{"formula": "amorphous In-Ga-Zn-O (In:Ga:Zn = 4:2:3)", "case": "metal with a share of the trapped electrons at an O vacancy (charge 0)", "xc": "DFT (r2SCAN)", "remark": "such values missed their lab check, which had only other elements; a learned potential made the glass; some sites may ionize in a larger cell; some sites include a lasting rearrangement of the glass", "unsigned ¹¹⁵In QCC (C_Q), avg. of the 7 sites with In–O CN of 5 [MHz]": 171}